Pca2₁ HfO2 with Y on 12.5% and W on 6.25% of the cation sites, zero external stress, single Hf26Y4W2O64 SQS cell, concerted ferroelectric switching by O migration across the cation layers via Pbcm | HSE06 on r²SCAN+rVV10 geometries | calculated band gap (at the transition state) 3.52 eV
zinc blende ZnO with Na on 4.17% of the cation sites and Ga on 4.17% of the cation sites, stress-free, one quasi-random Zn44Na2Ga2O48 cell | HSE06 on r²SCAN+rVV10 geometries (remark: this method missed its lab check) | calculated band gap (counting any defect levels) 2.04 eV
polar o-Hf0.5Zr0.5O2 co-doped with cation-site Sc (6.25%) and anion-site Cl (3.12%), cell and ions relaxed to zero stress, single Hf15Zr15Sc2O62Cl2 SQS cell | HSE (remark: not checked against measurements) | calculated band gap (counting any defect levels) 5.54 eV
CaTiO3–CaZrO3 perovskite superlattice with (111) orientation, 3/1 cation-plane stacking, zero stress, P21/c symmetry | r²SCAN+rVV10 (remark: not checked against measurements) | calculated band gap 3.05 eV
Pca2₁ Hf0.5Zr0.5O2 with Ge on 3.12% and Ti on 3.12% of the cation sites, zero external stress, single Hf15Zr15GeTiO64 SQS cell, concerted ferroelectric switching by O migration across the cation layers via Pbcm | HSE06 on r²SCAN+rVV10 geometries | calculated band gap (at the transition state) 4.78 eV
layered hexagonal (held flat) GaN with Be on 25% of the cation sites and Sn on 25% of the cation sites, stress-free, one quasi-random Ga24Be12Sn12N48 cell | HSE06 on r²SCAN+rVV10 geometries (remark: this method missed its lab check) | calculated band gap (counting any defect levels) 1.30 eV
antiparallel bilayer of CdI2-type CaCl2 with AbC AcB stacking, bottom-up stacking notation, uppercase anions | HSE06 on r²SCAN+rVV10 geometries (remark: not checked against measurements) | calculated band gap 7.10 eV
polar orthorhombic (Pca21) ZrO2 with Zn on 3.12% of the cation sites and compensating vacancies on 1.56% of the O sites, Zr31ZnO63 SQS (one configuration), (111) film strained biaxially by +2%, collective polarization reversal, o-t-o path | HSE06 on r²SCAN+rVV10 geometries | calculated band gap (at the transition state) 5.36 eV